perovskite CaTiO3 with 3 Nd for Ca and 3 Al for Ti in 8 formula units, one quasi-random cell, stress-free | GGA-PBEsol (remark: not checked against measurements; the perovskite cell's tilts and polarity may come from its cation order) | E_form from 0.625 perovskite-type CaTiO3 and 0.375 perovskite-type NdAlO3 42.5 meV per formula unit